DFT results

Ni48Si12CAs4 (space group R-3m, #166), spin polarization neglected by r2SCAN meta-GGA -> theoretical density 8.37 g/cm³, cohesive energy 4.91 eV atom⁻¹, electronic density of states at the Fermi level N(EF) 0.478 per eV per atom
In4GeTe4 (space group P-3m1, #164) by r2SCAN+rVV10 -> theoretical density 5.62 g/cm³, energy relative to the most stable decomposition products 17 meV/atom, cohesive energy 3.11 eV atom⁻¹, electronic density of states at the Fermi level N(EF) 0.01 per eV per atom
Hf3V6C8 (space group P-31m, #162), spin polarization neglected by r2SCAN meta-GGA -> theoretical density 8.52 g/cm³, cohesive energy 7.09 eV atom⁻¹, electronic density of states at the Fermi level N(EF) 0.278 per eV per atom
NaNd2Co2Si2 (space group I4/mmm, #139) by r2SCAN+rVV10 -> theoretical density 5.30 g/cm³, energy relative to the most stable decomposition products 33 meV/atom, electronic density of states at the Fermi level N(EF) 0.29 per eV per atom
Pt4Ga3Ge4 (space group R3m, #160) by r2SCAN meta-GGA -> theoretical density 11.12 g/cm³, cohesive energy 4.66 eV atom⁻¹, electronic density of states at the Fermi level N(EF) 0.227 per eV per atom
Cu2ZnSiSe4 (space group P-42m) by SCAN -> theoretical density 5.32 g/cm³; vs expt.: Cu2ZnSiSe4 (orthorhombic wurtz-stannite, Pmn21): density 5.25 g/cm³ (calculated from X-ray cell)
Cs2Ru8Ir4Al7Ge3Si2 (space group I4/mmm, #139) by r2SCAN+rVV10 -> theoretical density 8.31 g/cm³, cohesive energy 5.75 eV atom⁻¹, electronic density of states at the Fermi level N(EF) 0.52 per eV per atom
CsAcTe2 (space group Fd-3m, #227) by r2SCAN+rVV10 -> theoretical density 5.63 g/cm³, energy relative to the most stable decomposition products 28 meV/atom, cohesive energy 4.14 eV atom⁻¹
TcSi15N32 (space group R-3) by PBE0 -> theoretical density 4.54 g/cm³
Sc4Ta4SiC6 (space group P2/m, #10) by r2SCAN meta-GGA -> theoretical density 8.04 g/cm³, energy relative to the most stable decomposition products 83 meV/atom, cohesive energy 7.27 eV atom⁻¹, electronic density of states at the Fermi level N(EF) 0.24 per eV per atom
Pb15RhS32 (space group I4, #79) by HSE06 hybrid DFT -> theoretical density 6.16 g/cm³, energy relative to the most stable decomposition products 86 meV/atom
Sr2Ga2Ge2O (space group P6_3/mmc, #194) by r2SCAN+rVV10 -> theoretical density 5.28 g/cm³, energy relative to the most stable decomposition products 38 meV/atom, cohesive energy 4.14 eV atom⁻¹
LiNiN (space group Pmc21) by r2SCAN meta-GGA -> theoretical density 3.46 g/cm³, energy relative to the most stable decomposition products 188 meV/atom, cohesive energy 3.79 eV atom⁻¹
LiBiSeI2 (space group P3c1, #158) by r2SCAN+rVV10 -> theoretical density 5.31 g/cm³, energy relative to the most stable decomposition products 51 meV/atom, cohesive energy 2.75 eV atom⁻¹
Si5O(AsO4)6 (space group R-3, #148) by r2SCAN meta-GGA -> theoretical density 3.47 g/cm³, energy relative to the most stable decomposition products 32 meV/atom, cohesive energy 5.03 eV atom⁻¹
Na3NiAg2Sn3 (space group P-62m, #189) by r2SCAN meta-GGA -> theoretical density 5.94 g/cm³, energy relative to the most stable decomposition products 64 meV/atom, cohesive energy 2.72 eV atom⁻¹, electronic density of states at the Fermi level N(EF) 0.22 per eV per atom
GdO(OH) (gadolinium oxide hydroxide) (space group P2_1/m, #11) by r2SCAN meta-GGA -> theoretical density 6.81 g/cm³, energy relative to the most stable decomposition products -27 meV/atom, cohesive energy 5.79 eV atom⁻¹
Ba3PbBi4O12 (space group P1, #1) by r2SCAN meta-GGA -> theoretical density 8.16 g/cm³, energy relative to the most stable decomposition products 36 meV/atom, cohesive energy 4.37 eV atom⁻¹
Ca4P2O (space group I-42d, #122) by r2SCAN+rVV10 -> theoretical density 2.55 g/cm³, energy relative to the most stable decomposition products 224 meV/atom, cohesive energy 4.39 eV atom⁻¹
ScNiSi2 (space group Cmcm, #63) by r2SCAN+rVV10 -> theoretical density 4.54 g/cm³, energy relative to the most stable decomposition products -10 meV/atom, cohesive energy 5.47 eV atom⁻¹, electronic density of states at the Fermi level N(EF) 0.36 per eV per atom
CuTaO3 (space group R-3c, #167) by r2SCAN+U+rVV10 -> theoretical density 8.85 g/cm³, energy relative to the most stable decomposition products 33 meV/atom
HgCd3Te2Se2 (space group Pmn2_1, #31) by r2SCAN+rVV10 -> theoretical density 6.27 g/cm³, energy relative to the most stable decomposition products 32 meV/atom, cohesive energy 2.39 eV atom⁻¹
ScHf11N12S6 (space group P31m, #157) by r2SCAN meta-GGA -> theoretical density 9.22 g/cm³, energy relative to the most stable decomposition products 52 meV/atom, cohesive energy 6.94 eV atom⁻¹, electronic density of states at the Fermi level N(EF) 0.15 per eV per atom
CaScInTeSe6 (space group C2, #5) by r2SCAN+rVV10 -> theoretical density 4.86 g/cm³, energy relative to the most stable decomposition products 49 meV/atom, cohesive energy 3.86 eV atom⁻¹
inverse perovskite Sr3SnO by r2SCAN+rVV10 -> theoretical density 4.92 g/cm³, energy relative to the most stable decomposition products -65 meV/atom, cohesive energy 4.17 eV atom⁻¹, electronic density of states at the Fermi level N(EF) 0.00 per eV per atom; vs expt.: density 4.78 g/cm³ (perovskite type)
Pt2FeIn (space group P4/mmm, #123) by r2SCAN meta-GGA -> theoretical density 14.67 g/cm³, energy relative to the most stable decomposition products 123 meV/atom, cohesive energy 4.97 eV atom⁻¹, electronic density of states at the Fermi level N(EF) 0.60 per eV per atom
Rb2CdO2 (space group Pbcn, #60) by r2SCAN meta-GGA -> theoretical density 4.94 g/cm³, energy relative to the most stable decomposition products -23 meV/atom, cohesive energy 2.90 eV atom⁻¹
NiV2F12 (space group P2_1, #4) by r2SCAN+U+rVV10 -> theoretical density 3.63 g/cm³, energy relative to the most stable decomposition products -19 meV/atom
Ba7Sr6Hg(O2)14 (space group P1, #1) by r2SCAN meta-GGA -> theoretical density 5.42 g/cm³, energy relative to the most stable decomposition products 40 meV/atom, cohesive energy 4.43 eV atom⁻¹
LaAl2N3 (space group Cmc2_1, #36) by DFT (PBEsol) -> theoretical density 4.97 g/cm³, energy relative to the most stable decomposition products 50 meV/atom
LiZr2TaC2S2 (space group P63mc) by r2SCAN meta-GGA -> theoretical density 6.62 g/cm³, energy relative to the most stable decomposition products 40 meV/atom, cohesive energy 6.55 eV atom⁻¹, electronic density of states at the Fermi level N(EF) 0.11 per eV per atom
Ge5O(AsO4)6 (space group R-3, #148) by r2SCAN+rVV10 -> theoretical density 4.03 g/cm³, energy relative to the most stable decomposition products 29 meV/atom, cohesive energy 4.56 eV atom⁻¹